Within BLYP, ordered Sn$_{0.5}$Ge$_{0.5}$MoO$_{4}$ (Imm2) (remark: not the ground state; doubtful: it includes the strain energy of another functional's geometry) is found to have a mixing energy relative to SnMoO$_{4}$ and GeMoO$_{4}$ in the I41md structure of 8.174 meV per atom.